DFT (PBEsol) gives Cr₂SbTe₆ (#162) (remark: not the ground state) a net magnetic moment μ of 0.51 μ_B/atom.
DFT (r2SCAN) gives CoIn5 (I4/mcm) an electronic density of states near the Fermi level (within about 0.4 eV) of 0.476 states/eV per atom.
hybrid DFT (HSE06) predicts that a neutral Zn-on-Tl antisite defect in TlZnCl₃ (#9) (30-atom cell, from the pure elements) (remark: doubtful: it relaxed to a cell whose proportions differ from the given one's by over 8%) has a formation energy of 1.86 eV.
hybrid DFT (HSE06) gives a neutral Al vacancy (site 1 of 3) in InAl3As4 (I212121) (32-atom cell, from the pure elements) (remark: doubtful: it includes the strain energy of another functional's geometry) a formation energy of 4.87 eV.